Simulation summary

With HISS, we obtain for the O interstitial near the amorphous HfO2/monolayer WS2 interface (0.3 Å into the monolayer WS2 from interface 1, bonded to 3 Hf at charge +1, bonded to 3 Hf at charge -2) (remark: one site in one model; one charge is only metastable; includes a wider rearrangement of the stack; the defect moves or rebonds away from this site; not converged with the cell's size; its depth differs with its charge; the same calculation in HSE06 missed its lab check) a thermodynamic charge transition level ε(0/-1) relative to the valence band maximum of monolayer WS2 of 2.64 eV.